Simulation summary

1. β-Si3N4 in P63/m, C on Si's site next to a vacancy of Si, charge 0, spin 1, about C1 symmetry, nucleus: N with 2 Si at 1.63 to 1.64 Å, 2.97 Å from the atom with the most spin: r²SCAN on HSE06 geometries (remark: the ground state is unsure; in a test radical the isotropic part was over 25% off the all-electron value) isotropic hyperfine parameter A_iso of ¹⁴N 9.54 MHz, ¹⁴N anisotropic hyperfine constant b (A∥ = a + 2b) 2.73 MHz